First-principles data

r²SCAN gives an O atom (bonded to 3 Ga; 3.69 Å from the defect) at interstitial H (charge -1; as a hydroxyl; nearest metals Ga at 2.5 Å, Zn at 2.5 Å, Ga at 2.6 Å, Ga at 2.7 Å and Ga at 2.9 Å) in amorphous Ga-Zn mixed oxide with a molar Ga-to-Zn ratio of 5:1 (remark: not checked against measurements; a learned potential made the glass; metals trap two of the electrons; without the cell's charged background, about 0.2 eV higher per unit of positive charge; with the core hole its sign may differ) an O 1s binding energy shift in the initial-state approximation, relative to the O mean in the pristine film of 0.24 eV and an initial-state O 1s core-level binding energy shift relative to the same atom in the defect-free structure of -0.08 eV.